Computed values

crystal; case; method; remark; result
[InF(H2O)5]²⁺ + F⁻ = [InF2(H2O)4]⁺ + H2O in aqueous solution; -; PBE0-D3(BJ)/SMD//B3LYP-D4 with no outer waters; "the same calculation in ωB97M-V/SMD missed its lab check; the method's mean absolute error on like measurements is 8.8 log units; a structure keeps a stray imaginary mode"; base-10 logarithm of the binding constant K at 25 °C 18.2
ligand substitution [Zn(NO3)(H2O)5]⁺ + NO3⁻ → [Zn(NO3)2(H2O)4] + H2O in aqueous solution; ligand, in any protonation state: nitrate; ωB97M-V/SMD//B3LYP-D4 with no outer waters; "this method missed its lab check; the method's mean absolute error on like measurements is 8.1 log units"; "base-10 logarithm of the binding constant K at 25 °C 1.1; standard reaction Gibbs energy at 25 °C -6.1 kJ/mol"
aqueous-phase ligand exchange [Ce(HO2)(H2O)6]²⁺ + HO2⁻ → [Ce(HO2)2(H2O)5]⁺ + H2O; ligand, in any protonation state: peroxide; r²SCAN-D4/SMD//B3LYP-D4 with 12 explicit outer waters; "the same calculation in ωB97M-V/SMD missed its lab check; the method's mean absolute error on like measurements is 1.9 log units; Ce's f orbital was held fixed, which can move it by several kJ/mol"; base-10 logarithm of the binding constant K at 25 °C 4.6
[Cd(H2O)7]²⁺ + C3H4N2 = [Cd(C3H4N2)(H2O)5]²⁺ + 2 H2O (aqueous); ligand, in any protonation state: imidazole; ωB97M-V/C-PCM//B3LYP-D4 with no outer waters; the same calculation in ωB97M-V/SMD missed its lab check; base-10 logarithm of the binding constant K at 25 °C 6.2
complexation equilibrium [Sn(H2O)5]²⁺ + C6H4O2²⁻ ⇌ [Sn(C6H4O2)(H2O)2] + 3 H2O in water; ligand, in any protonation state: catecholate; r²SCAN-D4/SMD//B3LYP-D4 with 12 explicit outer waters; "the same calculation in ωB97M-V/SMD missed its lab check; the method's mean absolute error on like measurements is 1.9 log units"; base-10 logarithm of the binding constant K at 25 °C 16.8
reaction [Au(H2O)4]³⁺ + Cl⁻ ⇌ [AuCl(H2O)3]²⁺ + H2O in aqueous solution; -; DLPNO-CCSD(T)/CBS//B3LYP-D4 plus ωB97M-V/SMD solvation with no outer waters; "the same calculation in ωB97M-V/SMD missed its lab check; the method's mean absolute error on like measurements is 9.5 log units"; base-10 logarithm of the binding constant K at 25 °C 31.4
aqueous-phase ligand substitution step [Zn(H2O)6]²⁺ + C2H3N3 ⇄ [Zn(C2H3N3)(H2O)5]²⁺ + H2O; ligand, in any protonation state: 1,2,4-triazole; ωB97M-V/SMD//B3LYP-D4 with 12 explicit outer waters plus a DLPNO-CCSD(T) correction found without them; "the same calculation in ωB97M-V/SMD missed its lab check; the method's mean absolute error on like measurements is 2.3 log units"; base-10 logarithm of the binding constant K at 25 °C 4.0
aqueous equilibrium [Cu(SO4)(H2O)5] + SO4²⁻ ⇌ [Cu(SO4)2(H2O)4]²⁻ + H2O; ligand, in any protonation state: sulfate; PBE0-D3(BJ)/SMD//B3LYP-D4 with 12 explicit outer waters; "the same calculation in ωB97M-V/SMD missed its lab check; the method's mean absolute error on like measurements is 2.2 log units"; base-10 logarithm of the binding constant K at 25 °C 2.5
displacement of 3 H2O from [Sn(H2O)5]²⁺(aq) by C3H3N2⁻(aq) to form [Sn(C3H4N2)(OH)(H2O)]⁺(aq); ligand, in any protonation state: imidazole; r²SCAN-D4/SMD//B3LYP-D4 with no outer waters; "the same calculation in ωB97M-V/SMD missed its lab check; the method's mean absolute error on like measurements is 8.8 log units"; base-10 logarithm of the binding constant K at 25 °C 23.0
the aqueous equilibrium [Co(H2O)6]²⁺ + C2H3N ⇌ [Co(C2H3N)(H2O)5]²⁺ + H2O; ligand, in any protonation state: acetonitrile; PBE0-D3(BJ)/SMD//B3LYP-D4 with 12 explicit outer waters; "the same calculation in ωB97M-V/SMD missed its lab check; the method's mean absolute error on like measurements is 2.2 log units"; base-10 logarithm of the binding constant K at 25 °C 2.3
H3SiO4⁻ binding to [In(H2O)6]³⁺ in water (giving [In(H3SiO4)(H2O)5]²⁺ + H2O); ligand, in any protonation state: silicate; r²SCAN-D4/SMD//B3LYP-D4 with no outer waters; "the same calculation in ωB97M-V/SMD missed its lab check; the method's mean absolute error on like measurements is 8.8 log units"; base-10 logarithm of the binding constant K at 25 °C 18.0
displacement of H2O from [Fe(C3H4N2)(H2O)5]³⁺ by C3H4N2 to form [Fe(C3H4N2)2(H2O)4]³⁺ in aqueous solution; ligand, in any protonation state: imidazole; r²SCAN-D4/SMD//B3LYP-D4 with no outer waters; "the same calculation in ωB97M-V/SMD missed its lab check; the method's mean absolute error on like measurements is 8.8 log units"; base-10 logarithm of the binding constant K at 25 °C 5.8
the aqueous equilibrium [Al(H2O)6]³⁺ + SO3²⁻ ⇌ [Al(HSO3)(OH)(H2O)4]⁺ + H2O; ligand, in any protonation state: sulfite; DLPNO-CCSD(T)/CBS//B3LYP-D4 plus ωB97M-V/SMD solvation with no outer waters; "the same calculation in ωB97M-V/SMD missed its lab check; the method's mean absolute error on like measurements is 9.5 log units"; base-10 logarithm of the binding constant K at 25 °C 25.3
the aqueous equilibrium [Y(H2O)8]³⁺ + NH3 ⇌ [Y(NH3)(H2O)7]³⁺ + H2O; -; PBE0-D3(BJ)/SMD//B3LYP-D4 with no outer waters; "the same calculation in ωB97M-V/SMD missed its lab check; the method's mean absolute error on like measurements is 8.8 log units"; base-10 logarithm of the binding constant K at 25 °C 2.1
complexation equilibrium [Zn(H2O)6]²⁺ + C6H4O2²⁻ ⇌ [Zn(C6H4O2)(H2O)4] + 2 H2O in water; ligand, in any protonation state: catecholate; PBE0-D3(BJ)/SMD//B3LYP-D4 with no outer waters; "the same calculation in ωB97M-V/SMD missed its lab check; the method's mean absolute error on like measurements is 8.8 log units"; base-10 logarithm of the binding constant K at 25 °C 23.8
aqueous-phase ligand exchange between [TiF3(H2O)3] and F⁻ yielding [TiF4(H2O)2]⁻ + H2O; -; r²SCAN-D4/SMD//B3LYP-D4 with no outer waters; "the same calculation in ωB97M-V/SMD missed its lab check; the method's mean absolute error on like measurements is 8.8 log units"; base-10 logarithm of the binding constant K at 25 °C 14.8
aqueous ligand substitution [Co(H2O)6]³⁺ + C2H8N2 → [Co(C2H8N2)(H2O)4]³⁺ + 2 H2O; ligand, in any protonation state: ethylenediamine; r²SCAN-D4/SMD//B3LYP-D4 with no outer waters; "the same calculation in ωB97M-V/SMD missed its lab check; the method's mean absolute error on like measurements is 8.8 log units"; base-10 logarithm of the binding constant K at 25 °C 29.3
the aqueous equilibrium [Mn(H2O)6]²⁺ + C3H4N2 ⇌ [Mn(C3H4N2)(H2O)5]²⁺ + H2O; ligand, in any protonation state: pyrazole; ωB97M-V/SMD//B3LYP-D4 with 12 explicit outer waters; "this method missed its lab check; the method's mean absolute error on like measurements is 1.8 log units"; "base-10 logarithm of the binding constant K at 25 °C 2.9; standard reaction Gibbs energy at 25 °C -16.4 kJ/mol"
displacement of 2 H2O from [Zn(H2O)6]²⁺(aq) by C3H3N2⁻(aq) to form [Zn(C3H4N2)(OH)(H2O)3]⁺(aq); ligand, in any protonation state: pyrazole; r²SCAN-D4/SMD//B3LYP-D4 with 12 explicit outer waters; "the same calculation in ωB97M-V/SMD missed its lab check; the method's mean absolute error on like measurements is 1.9 log units"; base-10 logarithm of the binding constant K at 25 °C 8.8
displacement of H2O from [In(H2O)6]³⁺ by CH5N to form [In(CH5N)(H2O)5]³⁺ in aqueous solution; ligand, in any protonation state: methylamine; r²SCAN-D4/SMD//B3LYP-D4 with no outer waters; "the same calculation in ωB97M-V/SMD missed its lab check; the method's mean absolute error on like measurements is 8.8 log units"; base-10 logarithm of the binding constant K at 25 °C 6.8
aqueous-phase ligand exchange [Ba(H2O)9]²⁺ + C2H4NO2⁻ → [Ba(C2H4NO2)(H2O)8]⁺ + H2O; ligand, in any protonation state: glycinate; LC-ωPBE-D3(BJ)/SMD//B3LYP-D4 with no outer waters; "the same calculation in ωB97M-V/SMD missed its lab check; the method's mean absolute error on like measurements is 8.8 log units"; base-10 logarithm of the binding constant K at 25 °C 1.9
the aqueous equilibrium [Cu(H2O)6]²⁺ + S2O3²⁻ ⇌ [Cu(S2O3)(H2O)3] + 3 H2O; ligand, in any protonation state: thiosulfate; PBE0-D3(BJ)/SMD//B3LYP-D4 with no outer waters; "the same calculation in ωB97M-V/SMD missed its lab check; the method's mean absolute error on like measurements is 8.8 log units"; base-10 logarithm of the binding constant K at 25 °C 20.1
[YF(H2O)7]²⁺ + F⁻ = [YF2(H2O)6]⁺ + H2O in aqueous solution; -; PBE0-D3(BJ)/SMD//B3LYP-D4 with 12 explicit outer waters; "the same calculation in ωB97M-V/SMD missed its lab check; the method's mean absolute error on like measurements is 2.2 log units"; base-10 logarithm of the binding constant K at 25 °C 2.5
C2F3O2⁻ binding to [Ga(H2O)6]³⁺ in water (giving [Ga(C2F3O2)(H2O)5]²⁺ + H2O); ligand, in any protonation state: trifluoroacetate; ωB97M-V/SMD//B3LYP-D4 with 12 explicit outer waters; "this method missed its lab check; the method's mean absolute error on like measurements is 1.8 log units"; "base-10 logarithm of the binding constant K at 25 °C 2.6; standard reaction Gibbs energy at 25 °C -14.6 kJ/mol"